According to ωB97M-V//ωB97X-D3(BJ), gaseous NbCl5(PH3) (name: pentachloro(phosphine)niobium) has an energy of the optimised anion relative to the vertically formed anion of -0.40 eV.